Calculated properties

crystal  system  method  remark  result
vacant Si site near the interface of SiO2 on 4H-SiC(1-100)  1.0 Å into the 4H-SiC from interface 1, at a site bonded to 3 C + 1 O  hybrid DFT (HSE06)  one site in one model; one charge is only metastable; includes a wider rearrangement of the stack; its rebonding leaves an atom further out short of a bond; not converged with the cell's size; this method missed its lab check  trap energy ET − EV for the -3/-4 transition, with respect to the a-SiO2 valence band 5.63 eV; (-3/-4) charge transition level below the CBM of amorphous SiO2 1.84 eV
Ga vacancy near the interface of SiO2 on the polar faces of Al0.25Ga0.75N  5.8 Å into the Al0.25Ga0.75N from interface 1, the metal face, (0001), of Al0.25Ga0.75N against SiO2, at a site bonded to 4 N  hybrid DFT (HSE06)  one site in one model; not converged with the cell's size; an unsure charge correction; this method missed its lab check  trap energy ET − EV for the -2/-3 transition, with respect to the a-SiO2 valence band 3.18 eV; (-2/-3) charge transition level below the CBM of amorphous SiO2 4.29 eV
oxygen interstitial close to the amorphous La2O3/amorphous SiO2 interface  1.8 Å into the amorphous La2O3 from interface 1, bonded to 4 La at charge +2, bonded to 4 La at charge -2  hybrid DFT (HSE06)  one site in one model; a metastable level; includes a wider rearrangement of the stack; the defect moves or rebonds away from this site; not converged with the cell's size; this method missed its lab check  trap energy ET − EV for the -1/-2 transition, with respect to the a-SiO2 valence band 3.20 eV; (-1/-2) charge transition level below the CBM of amorphous SiO2 4.27 eV